compound, space group, system, functional, remark, result
rhombohedral Ba2PI, No. 166, "neutral phosphorus-on-iodine antisite defect, 28 atoms per supercell", TM, -, net magnetic moment of the simulation cell (spin only) 2 Bohr magnetons; largest atomic spin magnetic moment 0.425 Bohr magnetons
scheelite gadolinium vanadate, -, "(001) surface plane, 8.5 Å thick film", BEEF-vdW, doubtful: it includes the strain energy of another functional's geometry, surface energy γ 0.64 J m-2
Nb2Mo16C9, C2/m, close pair, PET-OMat-S (machine-learned potential), -, energy change ΔE on forming the pair from isolated defects 0.046 eV
orthorhombic Au3Sb2, No. 55, "(010) surface plane, 16.8 Å thick film", r2SCAN+SOC, doubtful: it includes the strain energy of another functional's geometry, surface energy γ 0.48 J m-2